Computed values

| Formula | Space group | Theory | Remark | Mean atomic volume [Å^3/atom] |
|---|---|---|---|---|
| RuCo4Ni | Amm2 | DFT-r2SCAN | doubtful | 11 |